Computed values

With r2SCAN+rVV10, we obtain for Sn4SbTe2S [P2/m] an energy of formation of -0.21 eV/atom.
With r2SCAN+rVV10, we obtain for Sr2Ni2Ge [R-3m] an energy of formation of -0.31 eV/atom.
Calculations on CaPbMnBr6 [P-31c] with r2SCAN+U+rVV10 yield an energy of formation of -1.51 eV/atom.
With r2SCAN+U, we obtain for NiGa2MoO6 [C2/c] an energy of formation of -1.92 eV/atom.
Calculations on Y2Ni4AgGe3 [P-4m2] with r²SCAN yield an energy of formation of -0.55 eV/atom.
With r²SCAN, we obtain for FePd3Au2 [Cmmm] an energy of formation of -0.15 eV/atom.
Calculations on Sr6Co3FeO12 [C2] with r2SCAN+U yield an energy of formation of -2.31 eV/atom.
Calculations on C15H12N4S [P-1] with r2SCAN+rVV10 yield an energy of formation of 0.08 eV/atom.
Calculations on C18H18O6Zn [C2] with r2SCAN+rVV10 yield an energy of formation of -0.36 eV/atom.
Calculations on C15H10Br2O [P-1] with r2SCAN+rVV10 yield an energy of formation of 0.05 eV/atom.
Calculations on Tl2SrZrSe4 [P2/m] with r2SCAN+rVV10 yield an energy of formation of -1.33 eV/atom.
With r²SCAN, we obtain for RhRu2O6 [P321] an energy of formation of -1.07 eV/atom.